First-principles data

Task: estimate the r²SCAN result for the Mn₃Fe₂Co (010) surface (space group Cmm2) (3.9 Å slab).
Answer: E_vac − EF 4.31 eV

Q: What does HSE12s give for Y₄Lu₄C₃N (space group C2/m) (remark: doubtful: it includes the strain energy of another functional's geometry)?
A: The mixing enthalpy with respect to R3̄m Y₈C₃N and R3̄m Lu₈C₃N is -1.109 meV atom⁻¹.

Task: estimate the r²SCAN result for P substituting for O (3-fold site) in Bi12SnO20 (space group I23) (1 in 20).
Answer: total magnetic moment per cell 1 μ_B

Q: What does PBEsol give for CaIn₅O₈ (space group F4̄3m)?
A: The electronic density of states near the Fermi level (within about 0.4 eV) is 0.100 states/eV per atom.

Task: estimate the PBEsol result for LiFeSn₂O₆ (space group C2/c) (remark: not the ground state).
Answer: total magnetic moment per atom 0.50 μB per atom

Task: estimate the r²SCAN result for Mg₂Pd₈Zn (space group P4/mmm).
Answer: a 3.969 angstrom and unit-cell parameter c 10.84 angstrom

Q: What does vdW-DF2 give for a Pb_In center in In₂Si₂O₇ (indium pyrosilicate) (space group C2/m) (substituted fraction x = 1/6)?
A: The total magnetic moment per cell is 0.992 μ_B and the largest atomic spin magnetic moment is 0.246 μ_B.

Task: estimate the BEEF-vdW result for a Rhᵢ× center in Sr₂RhPt₃Si₄ (space group P4̄m2) (30 atoms per supercell, pure elements as reference) (remark: doubtful: it includes the strain energy of another functional's geometry).
Answer: formation energy 2.24 eV

Task: estimate the rVV10 result for a S_Te× center in HfZrS₃Te (space group P2/m) (24-atom supercell).
Answer: average displacement of first-nearest-neighbor atoms away from the defect site -0.081 angstrom and largest atomic shift in the host crystal 0.089 angstrom

Task: estimate the r²SCAN result for the (10-10) surface of SrAgIn (space group P-62m) (20.2 Å film).
Answer: specific surface energy 0.72 J/m²

Q: What does MS2 give for zinc blende gallium bismide (space group F4̄3m)?
A: The electronic density of states near the Fermi level (within about 0.4 eV) is 0.118 states/eV per atom.

Task: estimate the HSE06 result for Rb₂AgAuH₆ (space group I4/mmm).
Answer: theoretical bandgap 3.13 eV

Q: What does r2SCAN+D3(BJ) give for a neutral Ga vacancy in defect stannite ZnGa2Se4 (space group I-42m) (35-atom cell, from the pure elements)?
A: The formation energy is 4.58 eV.

Task: estimate the r2SCAN+D3(BJ)-ATM result for LuGaO₃ (space group R3̄c).
Answer: electron band mass 0.40 m0

Q: What does HSE06 give for a V_Ag× center (next to 4 Ag, 4 Al and 4 Cu) in Ag₄CuAl₃ (space group P2/m) (32 atoms per supercell, pure elements as reference) (remark: doubtful: it includes the strain energy of another functional's geometry)?
A: The formation energy is 0.76 eV.

Q: What does r2SCAN-L give for Cu₆GaGe (space group Pmm2)?
A: The theoretical bandgap is 0.00 eV.

Task: estimate the PBEsol result for the In₆Sn₇ (0001) surface (space group R3̄m) (10.1 Å slab).
Answer: average distance from each atom to its closest neighbor 3.087 angstrom, height difference between the highest and lowest nuclei in the film 9.641 angstrom and smallest interatomic separation 3.034 angstrom

Q: What does MACE-MPA-0 (machine-learned potential) give for a Sn_Te× center (site 2 of 2) in Sn₄S₃Se₃Te₂ (space group Pm) (24 atoms per supercell, pure elements as reference) (remark: doubtful: it includes the strain energy of another functional's geometry)?
A: The formation energy is 0.28 eV.

Q: What does PBEsol give for the (001) surface of Ba2VS4 (space group I4/mmm) (15.6 Å film)?
A: The electronic density of states near the Fermi level (within about 0.2 eV) is 0.430 states/eV per atom, the spin polarisation near the Fermi level is 78.48 % and the largest atomic spin magnetic moment is 0.610 μ_B.

Task: estimate the PET-OMat-S (machine-learned potential) result for the InAl₄P₂As₃ (010) surface (space group Cm) (6.0 Å slab).
Answer: specific surface energy 0.74 J/m²

Q: What does HLE16 give for an isolated sheet of CdAt₂ (space group P3̄m1) (N = 2 layers)?
A: The conduction band minimum below the vacuum level is 4.71 eV.

Task: estimate the r²SCAN result for Pt₄Ni₄Ga (space group I4/mmm) (remark: doubtful).
Answer: formation energy from the elements -0.26 eV/atom

Q: What does PBEsol+DMFT give for Ta₃CrSe₈ (space group P6̄m2) (remark: not the ground state)?
A: The largest lasting magnetic moment of any d shell in the paramagnetic regime is 2.393 μ_B and the max. d-shell μ_inst is 2.913 μ_B.

Q: What does HSE06 give for Y₃O (space group P6₃22)?
A: The electronic density of states near the Fermi level (within about 0.4 eV) is 0.935 states/eV per atom.

Q: What does PET-OMat-S (machine-learned potential) give for SrCo₂GeN (space group Cmcm)?
A: The minimum optical phonon frequency ω_min at the Γ point (imaginary modes negative) is 115.0 1/cm.

Q: What does PET-OMat-S (machine-learned potential) give for a V_Sm× center in SmCoSi₃ (space group Fmm2) (30 atoms per supercell, pure elements as reference)?
A: The formation energy is 3.89 eV.

Q: What does HSE06 give for a Sn_As center (site 1 of 4) in Hf₃Ni₄As₄ (space group P1) (substituted fraction x = 1/12)?
A: The electronic density of states near the Fermi level (within about 0.4 eV) is 0.192 states/eV per atom.

Q: What does r²SCAN give for the PbSn₅Se₆ (010) surface (space group C2/m) (12.7 Å slab)?
A: The conduction band minimum below the vacuum level is 3.88 eV.

Task: estimate the PBEsol result for a Ti_V center in V (vanadium metal) (space group Im3̄m) (substituted fraction x = 1/32).
Answer: electronic density of states near the Fermi level (within about 0.4 eV) 1.611 states/eV per atom

Q: What does PBEsol give for Ga8N2AsP3Sb2 (space group C2)?
A: The electron band mass is 0.07 m0.

Q: What does revTPSS give for Al substituting for Si (site 1 of 2) in keatite (SiO2) (space group P43212) (1 in 12)?
A: The total magnetic moment per cell is 1 μ_B and the largest atomic spin magnetic moment is 0.141 μ_B.

Task: estimate the PET-OMat-S (machine-learned potential) result for the WRh₃ (001) surface (space group Pmmn) (14.2 Å slab).
Answer: specific surface energy 2.29 J/m²